DFT results

crystal	space group	theory	remark	result
Mn1 Os1 Sc1 V1	F-43m, no. 216	PBE	doubtful	density 9.770 g/cm³; average nearest-neighbor distance 2.660 Å; unit cell dimension a 6.144 Å; mean Sc-site bond distance (CN = 8) 2.660 Å
Sr2TiTaO6	P4/mmm	PBE	-	density 6.428 g/cm³; average nearest-neighbor distance 2.148 Å; unit cell dimension a 4.010 Å; lattice constant c 8.033 Å; mean Ti-site bond distance (CN = 6) 2.008 Å